First-principles data

At the hybrid DFT (HSE06) level, Mn₃BiI₃ (#6) (remark: not the ground state; doubtful: it relaxed to a cell whose proportions differ from the given one's by over 8%) shows a magnetic moment of 2.14 μB per atom.